Task: estimate the r²SCAN+rVV10 result for SiCl4 adsorbed on amorphous InGaZnO4 with 6.9 OH per nm² (coverage 0.86 per nm², intact) (remark: not checked against measurements; one small patch, and a learned potential made the glass; the surface is metastable, as it has a lower form; at best metastable, as a reacted form is lower in r2SCAN+rVV10).
Answer: adsorption energy E_ads (negative = exothermic) -1.26 eV

Task: estimate the TASK on r²SCAN+rVV10 geometries result for a shorted MIM structure with iridium-terminated IrAl(001) plates and a (001)-oriented P4mm PbTiO3 insulator (16 cation planes thick, ending in TiO2 below and PbO above, CsCl-type IrAl strained to fit the film, abrupt single-domain model, polarized away from the top interface) (remark: not checked against measurements; the electrode is strained by up to 8.3%; carriers spilled into the film in r2SCAN+rVV10, so barriers and fields reflect a pinned band edge, not the interface).
Answer: Ez in the film (+z along the out-of-plane polarization) -3.5 MV/cm

Task: estimate the PBE0-D3(BJ)//ωB97X-D3(BJ) result for the gas-phase dissociative ionization e⁻ + SiH2Me → SiH2 + CH3⁺ + 2 e⁻ (remark: not checked against measurements).
Answer: Eth (thermochemical, 0 K) 12.92 eV

Task: estimate the ωB97M-V//ωB97X-D3(BJ) result for the reaction GaH(NH2)⁺(g) → GaH(g) + NH2⁺(g) (remark: not checked against measurements).
Answer: energy of dissociation at 0 K 6.47 eV

Task: estimate the optB88-vdW//rev-vdW-DF2 result for the reaction CH3NCH2* → CH2NCH2* + H* on Si-terminated tetragonal WSi2(112) (remark: not checked against measurements; the surface itself rearranges).
Answer: energy change of the surface reaction, each species adsorbed on its own -0.48 eV

Task: estimate the GGA-PBEsol result for HfO2 with the monoclinic P21/c structure, Mg acceptors on 3.12% of the cation sublattice, O-site vacancies (1.56%) providing charge compensation (coherent with the (001) plane of the polar phase at -3% biaxial strain, in its own most stable orientation, one SQS supercell (Hf31MgO63)) (remark: not checked against measurements).
Answer: mean static relative permittivity at constant strain 16.9, clamped out-of-plane static dielectric constant with the long axis normal to the film and the 2-fold axis in-plane 14.8, orientationally averaged ε∞ 4.94, minimum principal value of the static relative permittivity tensor at fixed strain 14.4, intermediate principal static dielectric constant at constant strain 17.6 and largest principal static dielectric constant at fixed strain 18.7

Task: estimate the r²SCAN+rVV10 result for a Hf atom (in Cl3Hf; bonded to 3 Cl, and to O and Ru of the surface) of the adsorbed product of the step HfCl4 → HfCl3* + Cl* on Ru(0001), with a quarter layer of O in hcp hollows (2×2) (coverage 0.99 per nm²) (remark: the product may have lower forms).
Answer: shortest Hf–Cl bond length 2.35 Å, Hf-Cl bond length (max) 2.51 Å, adsorbate–substrate bond distance d(Hf–O) 1.93 Å, adsorbate–substrate bond distance d(Hf–Ru) 2.74 Å and height relative to the topmost heavy atom of the surface before adsorption 1.3 Å

Task: estimate the scalar-relativistic r²SCAN result for a free pair of neutral calcium and osmium atoms (lowest-lying state found, unrestricted orbitals).
Answer: net number of unpaired electrons at 2.2 Å 2

Task: estimate the r²SCAN+rVV10 result for monoclinic (P21/c) ZrO2 with Bi on 12.5% of the cation sites and compensating vacancies on 3.12% of the O sites (stress-free, one quasi-random Zr28Bi4O62 cell) (remark: not checked against measurements; the monoclinic phase is strongly distorted).
Answer: bulk modulus (Voigt–Reuss–Hill average) 158 GPa and polycrystalline shear modulus in the Hill approximation 76 GPa

Task: estimate the r²SCAN+rVV10 result for tetragonal (P42/nmc) ZrO2 with La on 12.5% of the cation sites and compensating vacancies on 3.12% of the O sites, with the dopants filling adjacent cation planes in turn, normal to the polar phase's b axis (stress-free, Zr28La4O62 cell) (remark: the tetragonal cell is distorted, and is tetragonal only on average).
Answer: average volume per cation 34.80 Å^3

Task: estimate the r²SCAN result for a Si self-interstitial (Si_{i}) in alpha-quartz SiO2 (P3221) (charge +2, C1 symmetry, local vibrational mode: the 3rd highest of 3 found about its light atoms, mostly of atoms other than the defect's Si, in a phonon gap) (remark: its lab check passed, but had no case like this; further local modes may be missing).
Answer: ν_harm 928 cm⁻¹ and ω_harm (¹⁶O→¹⁸O, one O at 2.00 Å from defect Si) 898 cm⁻¹

Task: estimate the GGA-PBEsol result for the band of the umbrella of CH3 bonded to Si (3 modes per cell) at the reacting site after the step SiMe3(NMe2) → SiMe3* + NMe2* on clean (-111) facet of m-HfO2 (1.3 nm² supercell) (remark: not checked against measurements; the product may have lower forms; rough, from few k-points).
Answer: in-plane infrared intensity Ix + Iy per cell 110 km/mol

Task: estimate the r²SCAN+rVV10 result for (001)-oriented polar orthorhombic Hf0.5Zr0.5O2 (space group Pca2_1) between short-circuited (0001)-oriented rhenium electrodes (8 cation planes thick, ordered alloy, hcp Re strained to fit the film, abrupt single-domain model, polarization counted from cubic fluorite, at the interface that the polarization points toward) (remark: not checked against measurements; the electrode is strained by up to 5.5%).
Answer: number of contacts per unit area between film Zr and electrode Re atoms 15.1 per nm², shortest Zr(film)–Re(electrode) distance 2.88 Å and mean contact distance between the film's zirconium and the electrode's rhenium atoms 3.22 Å

Task: estimate the ωB97M(2)//PBE0-D3(BJ) result for the gas-phase reaction Si3H8 → SiH(SiH3) + SiH4.
Answer: heat of reaction at 298 K (ΔH, negative if exothermic) 223.4 kJ mol⁻¹

Q: What does r²SCAN on HSE06 geometries give for interstitial N neighboring a C self-interstitial (N_{i}–C_{i}) in 4H-SiC (4H polytype, charge 0, spin 1/2, about C1 symmetry, nucleus: N with 1 C at 1.43 Å and 2 Si at 1.65 to 1.72 Å, part of the defect, 2.22 Å from the atom with the most spin) (remark: this charge is never the stable one; in a test radical the isotropic part was over 25% off the all-electron value)?
A: The ¹⁴N isotropic hyperfine coupling constant is 0.09 MHz and the dipolar hyperfine coupling T of ¹⁴N (A∥ = A_iso + 2T) is -0.30 MHz.

Task: estimate the PW6B95-D3(BJ)//ωB97X-D3(BJ) result for an intermediate complex in the ligand exchange MoF6 + AlH(CH3)2 → MoHF5 + Al(CH3)2F in the gas phase (singlet, both breaking and forming bonds present) (remark: not checked against measurements).
Answer: relative enthalpy ΔH at 298 K (isolated reactants taken as zero) -128.3 kJ mol⁻¹

Task: estimate the r²SCAN on r²SCAN+rVV10 geometries result for intact adsorbed N2 on bare C54-TiSi2(001) (coverage 0.64 per nm²) (remark: the thin slab distorts; the surface is metastable, as it has a lower form; a bond of the surface opens).
Answer: adsorbate-modified work function 3.89 eV

Task: estimate the r²SCAN + Boltzmann transport with a constant mean free path result for BaAg5 (P6/mmm) (r2SCAN structure) (remark: this method missed its lab check; so anisotropic that a polycrystal's value can lie far from the mean).
Answer: single-band carrier concentration at 295 K from the absolute value of the mean RH 2.04 ×10²² cm⁻³ and carrier Hall mobility normalised to a mean free path of 1 nm at 295 K 2.11 cm²/Vs

Q: What does r²SCAN-D4//ωB97X-D3(BJ) give for gaseous Si(SiH3)2 (name: bis(silyl)silicon)?
A: The singlet-to-triplet electronic energy change is 0.11 eV.

Task: estimate the r²SCAN with semicore states result for a Zn atom (bonded to 4 O at 1.95 to 2.04 Å) in In-Zn-O in the amorphous phase (In:Zn at. ratio 1:1) (quenched structure 3, no defects) (remark: such values missed their lab check; a learned potential made the glass).
Answer: ⁶⁷Zn quadrupole coupling constant (C_Q) 16.8 MHz

Task: estimate the PBEsol ΔSCF on r²SCAN+rVV10 geometries result for a B atom (in B2H5; bonded to 4 H and B) of reacted B2H6 (split into B2H5 (on Co and Si) and H (on Co)) on bare CoSi2(111), ending in a Si-Co-Si trilayer (coverage 0.91 per nm²) (remark: not checked against measurements; other products may be lower).
Answer: B 1s XPS chemical shift vs. B bonded to 4 H and B in B2H6 vapor with the adsorbate-free substrate's work function added -2.24 eV

Task: estimate the DD-PBE0 on HSE06 geometries result for B on Si's site next to interstitial Cr in diamond cubic Si (Fd-3m) (charge +1, spin 2, about Cs symmetry, nucleus: Cr with 1 B at 2.23 Å and 9 Si at 2.47 to 2.82 Å, part of the defect and with the most spin) (remark: transition-metal guests' couplings missed their lab check; the orbital term is left out, and may be large).
Answer: ⁵³Cr isotropic hyperfine parameter a 15.4 MHz and ⁵³Cr dipolar hyperfine coupling A_dip (A∥ = A_iso + 2A_dip) 3.17 MHz

Task: estimate the r²SCAN ΔSCF on r²SCAN+rVV10 geometries result for a C atom (in C4H14HfN3; bonded to 3 H and N; one of 4 alike) of the adsorbed product of the step N-Hf(NMe2)3* + NH3 → N-Hf(NH2)(NMe2)2* + HNMe2 (earlier: Hf(NMe2)4 binds at N-H and loses NMe2 as HNMe2) on β-Si3N4(0001) slab terminated by 6.0 NH2 and 6.0 NH per square nanometer of surface (coverage 0.67 × 10¹⁴ cm⁻²) (remark: not checked against measurements; the product may have lower forms).
Answer: ΔEB(C 1s) vs. C bonded to 3 H and 1 N in Hf(NMe2)4(g) -1.79 eV, initial-state contribution to the C 1s core-level shift relative to C bonded to 3 H and N in gas-phase Hf(NMe2)4 -1.02 eV and final-state contribution to the C 1s binding energy shift relative to C bonded to 3 H and N in gas-phase Hf(NMe2)4 -0.77 eV

Task: estimate the r²SCAN on r²SCAN+rVV10 geometries result for a surface O atom (bonded to 3 Sn, and to Mo of the adsorbate; 1.5 Å below the adsorbate-free surface's top heavy atom) beside the adsorbed product of the step MoO2Cl2 → MoO2Cl* + Cl* on bare rutile SnO2(110) (coverage 0.78 per nm²) (remark: the product may have lower forms).
Answer: initial-state Bader charge of O (no core hole) -1.31 e and Bader charge on core-ionised O, counting the hole's positive charge -0.82 e